Formula & Space group & Case & Theory & Remark & Effective mass of electrons [m0] \\
\hline
Ge3C5 & Cm & - & r²SCAN & doubtful & 0.46 \\
Sc2BiSbTe6 & Pm & - & rVV10 & doubtful & 0.69 \\
CaPb2O2Cl2 & C2/m & sheet, 1 layer & vdW-DF2 & - & 0.47 \\
CsNa2H2F & Immm & - & HSE & - & 0.54 \\
CaTa2O6 & C2/m & - & r²SCAN+D3(BJ)-ATM & - & 1.21 \\
RbBeI3 & C2/m & - & r²SCAN & - & 0.32 \\
Na2CdTiO4 & I-4 & - & LDA & - & 0.68 \\
CaZnAsCl & R-3m & sheet, 1 layer & HSEsol & - & 0.11 \\